Computed values

* Th2Bi in I4/mmm, #139: r²SCAN with the coupling to phonons γ (r2SCAN) 6.93 mJ/(mol K²)
* CaCuH3 in Pm-3m, #221: r²SCAN with the coupling to phonons γ (r2SCAN) 0.51 mJ/(mol K²)